First-principles data

formula & symmetry & functional & result \\
\hline
struvite (NH₄MgPO₄·6H₂O) & - & r2SCAN+rVV10 & effective mass of electrons along the crystallographic c axis 0.51 m_0; electron effective mass me* along the a direction 0.51 m_0; effective mass of electrons along the crystallographic b axis 0.52 m_0 \\
TlNa₃F₆ & R3̄ & r2SCAN meta-GGA & mn* parallel to the (001) plane 0.93 m_0; effective mass of electrons along the crystallographic c axis 0.73 m_0 \\
In₆Cs₂Ge₃Te₁₄ & P3̄m1 & r2SCAN+rVV10 & mn* parallel to the (001) plane 0.21 m_0; effective mass of electrons along the crystallographic c axis 4.3 m_0 \\
KB5O6(OH)4·2H2O & Aea2 & r2SCAN+rVV10 & effective mass of electrons along the crystallographic c axis 0.57 m_0; effective mass of electrons along the crystallographic b axis 0.57 m_0; electron effective mass me* along the a direction 0.66 m_0 \\